{"formula": "calcium orthostannate", "sg": "Pbam", "case": "+1% biaxial strain parallel to (100)", "xc": "r²SCAN", "strain energy per atom [meV per atom]": 1.969, "direction-averaged in-plane stress σip (positive for tension) [GPa]": 2.651}
{"formula": "Pd8Sn3", "sg": "C2/m", "case": "+4.5% uniaxial strain along [100], other dimensions held", "xc": "PET-OMAD-S (machine-learned potential)", "strain energy per atom [meV per atom]": 18.88, "σ (uniaxial, tension positive) [GPa]": 7.832}
{"formula": "Ga8As3Sb5", "sg": "P3m1", "case": "under +1.5% shear between [11-20] and [1-100]", "xc": "r²SCAN", "strain energy per atom [meV per atom]": 0.725, "σ_shear [GPa]": 0.576}
{"formula": "Co4Pd3Ni3", "sg": "P3m1", "case": "under uniaxial strain of +1% in the [11-20] direction", "xc": "SevenNet-l3i5 (machine-learned potential)", "strain energy per atom [meV per atom]": 0.691, "σ (uniaxial, tension positive) [GPa]": 1.724}